Calculated properties

r2SCAN+rVV10 predicts that C4H8Cl3NO (Cc) has an abs(CQ) for N of 3.88 MHz and a highest pure quadrupole resonance frequency of nitrogen of 3.00 MHz. r2SCAN+rVV10 gives Cs6BaI8 (R-3) an abs(CQ) for Ba of 3.43 MHz and a highest pure quadrupole resonance frequency of barium of 1.71 MHz. r2SCAN gives Ti4Nb2Mn (C2/m, #12) an abs(CQ) for Mn of 9.88 MHz and a highest pure quadrupole resonance frequency of manganese of 2.79 MHz. r2SCAN gives EuInGe2O7 (C2, #5) an abs(CQ) for Ge of 30.0 MHz and a highest pure quadrupole resonance frequency of germanium of 4.95 MHz. r2SCAN+rVV10 predicts that Ba2GeN (Pnma, #62) has an abs(CQ) for N of 1.28 MHz and a highest pure quadrupole resonance frequency of nitrogen of 1.12 MHz. r2SCAN predicts that BaRuIn4 (Pmma, #51) has an abs(CQ) for Ru of 19.3 MHz and a highest pure quadrupole resonance frequency of ruthenium of 5.39 MHz. r2SCAN gives Sr2Ru2Ge2N (C2/m, #12) an abs(CQ) for Ru of 17.2 MHz, a highest pure quadrupole resonance frequency of ruthenium of 4.94 MHz, an electric field gradient Vzz at Ge of 7.64 ×10²¹ V/m², an asymmetry parameter of the electric field gradient at Ge of 0.19, an abs(CQ) for Ge of 36.2 MHz and a highest pure quadrupole resonance frequency of germanium of 6.02 MHz. r2SCAN gives Ca3SbN (P63/mmc) an abs(CQ) for Sb of 122 MHz, a highest pure quadrupole resonance frequency of antimony of 36.5 MHz, an electric field gradient Vzz at N of -2.35 ×10²¹ V/m², an asymmetry parameter of the electric field gradient at N of 0.00, an abs(CQ) for N of 1.16 MHz and a highest pure quadrupole resonance frequency of nitrogen of 0.869 MHz. r2SCAN predicts that NiGaGe (R-3m, #166) has an abs(CQ) for Ga of 2.95 MHz, a highest pure quadrupole resonance frequency of gallium of 1.47 MHz, an electric field gradient Vzz at Ge of 2.40 ×10²¹ V/m², an asymmetry parameter of the electric field gradient at Ge of 0.00, an abs(CQ) for Ge of 11.4 MHz and a highest pure quadrupole resonance frequency of germanium of 1.89 MHz. r2SCAN gives Hf2TiPt4Sb4 (I-42m, #121) an abs(CQ) for Ti of 7.60 MHz and a highest pure quadrupole resonance frequency of titanium of 1.63 MHz. r2SCAN+rVV10 gives K2NaInCl6 (P21/c) an abs(CQ) for Na of 0.347 MHz, a highest pure quadrupole resonance frequency of sodium of 0.193 MHz, an electric field gradient Vzz at In of 0.88 ×10²¹ V/m², an asymmetry parameter of the electric field gradient at In of 0.76, an abs(CQ) for In of 16.3 MHz and a highest pure quadrupole resonance frequency of indium of 2.59 MHz. r2SCAN+rVV10 predicts that SrNiSb (P6_3/mmc, #194) has an abs(CQ) for Ni of 2.79 MHz, a highest pure quadrupole resonance frequency of nickel of 1.39 MHz, an electric field gradient Vzz at Sb of -0.88 ×10²¹ V/m², an asymmetry parameter of the electric field gradient at Sb of 0.00, an abs(CQ) for Sb of 11.5 MHz and a highest pure quadrupole resonance frequency of antimony of 3.45 MHz. r2SCAN+rVV10 gives BaSrPdZn (R3m, #160) an abs(CQ) for Sr of 0.751 MHz, a highest pure quadrupole resonance frequency of strontium of 0.125 MHz, an electric field gradient Vzz at Pd of 6.83 ×10²¹ V/m², an asymmetry parameter of the electric field gradient at Pd of 0.00, an abs(CQ) for Pd of 109 MHz and a highest pure quadrupole resonance frequency of palladium of 32.7 MHz. r2SCAN+rVV10 gives Sr2In2Bi2P (C2/m, #12) an abs(CQ) for In of 85.5 MHz, a highest pure quadrupole resonance frequency of indium of 14.2 MHz, an electric field gradient Vzz at Bi of -77.0 ×10²¹ V/m², an asymmetry parameter of the electric field gradient at Bi of 0.16, an abs(CQ) for Bi of 786 MHz and a highest pure quadrupole resonance frequency of bismuth of 131 MHz. r2SCAN predicts that Ti6Sb2N (P-3m1, #164) has an abs(CQ) for Sb of 7.99 MHz, a highest pure quadrupole resonance frequency of antimony of 2.40 MHz, an electric field gradient Vzz at N of -0.80 ×10²¹ V/m², an asymmetry parameter of the electric field gradient at N of 0.00, an abs(CQ) for N of 0.393 MHz and a highest pure quadrupole resonance frequency of nitrogen of 0.295 MHz. r2SCAN gives HfH2S (R3m, #160) an abs(CQ) for S of 5.06 MHz and a highest pure quadrupole resonance frequency of sulfur of 2.53 MHz. r2SCAN+rVV10 predicts that K(H2)(SH) (Pmc2_1, #26) has an abs(CQ) for S of 29.3 MHz and a highest pure quadrupole resonance frequency of sulfur of 14.6 MHz. r2SCAN predicts that LaNiC2 (lanthanum nickel dicarbide) (Cc, #9) has an abs(CQ) for Ni of 6.10 MHz and a highest pure quadrupole resonance frequency of nickel of 3.46 MHz. r2SCAN predicts that ZnAlF6 (R-3, #148) has an abs(CQ) for Al of 0.173 MHz, a highest pure quadrupole resonance frequency of aluminum of 0.052 MHz, an electric field gradient Vzz at F of 12.0 ×10²¹ V/m² and an asymmetry parameter of the electric field gradient at F of 0.50. r2SCAN predicts that MgB (R-3m, #166) has an abs(CQ) for B of 1.66 MHz and a highest pure quadrupole resonance frequency of boron of 0.831 MHz. r2SCAN+rVV10 predicts that BaPdBi3 (Pmn2_1, #31) has an abs(CQ) for Pd of 35.4 MHz and a highest pure quadrupole resonance frequency of palladium of 10.6 MHz. r2SCAN gives LaCo4Sn6 (I-42m) an abs(CQ) for Co of 13.3 MHz and a highest pure quadrupole resonance frequency of cobalt of 2.70 MHz. r2SCAN+rVV10 predicts that C15H10BrFO (P-1) has an abs(CQ) for Br of 549 MHz, a highest pure quadrupole resonance frequency of bromine of 275 MHz, an electric field gradient Vzz at F of 27.1 ×10²¹ V/m² and an asymmetry parameter of the electric field gradient at F of 0.21. r2SCAN+rVV10 gives C21H14BrClN2 (P-1, #2) an abs(CQ) for Cl of 68.3 MHz and a highest pure quadrupole resonance frequency of chlorine of 34.2 MHz. r2SCAN predicts that TaNbC (P3m1, #156) has an abs(CQ) for Nb of 25.4 MHz, a highest pure quadrupole resonance frequency of niobium of 4.23 MHz and an electric field gradient Vzz at C of 0.00 ×10²¹ V/m². r2SCAN predicts that HfZr2FeCu2Al3 (Amm2, #38) has an abs(CQ) for Zr of 20.9 MHz, a highest pure quadrupole resonance frequency of zirconium of 6.26 MHz, an electric field gradient Vzz at Fe of 0.47 ×10²¹ V/m², an asymmetry parameter of the electric field gradient at Fe of 0.54, an electric field gradient Vzz at Cu of -4.45 ×10²¹ V/m² and an asymmetry parameter of the electric field gradient at Cu of 0.30. r2SCAN predicts that La2ScPd3Ge4 (P-4m2, #115) has an abs(CQ) for Sc of 1.86 MHz and a highest pure quadrupole resonance frequency of scandium of 0.398 MHz. r2SCAN gives Hf4CoN2 (Cmcm, #63) an abs(CQ) for N of 0.161 MHz and a highest pure quadrupole resonance frequency of nitrogen of 0.151 MHz. r2SCAN+rVV10 predicts that LaInCl4 (Pnma, #62) has an abs(CQ) for In of 25.4 MHz and a highest pure quadrupole resonance frequency of indium of 3.99 MHz. r2SCAN predicts that MgNiGe3 (Cmmm) has an abs(CQ) for Ni of 12.1 MHz and a highest pure quadrupole resonance frequency of nickel of 6.08 MHz. r2SCAN+rVV10 predicts that SrInBi (Pnma, #62) has an abs(CQ) for In of 202 MHz, a highest pure quadrupole resonance frequency of indium of 32.1 MHz, an electric field gradient Vzz at Bi of 58.2 ×10²¹ V/m², an asymmetry parameter of the electric field gradient at Bi of 0.58, an abs(CQ) for Bi of 594 MHz and a highest pure quadrupole resonance frequency of bismuth of 96.3 MHz. r2SCAN+rVV10 gives CsHoZnTe3 (Cmcm, #63) an abs(CQ) for Zn of 7.84 MHz and a highest pure quadrupole resonance frequency of zinc of 2.23 MHz.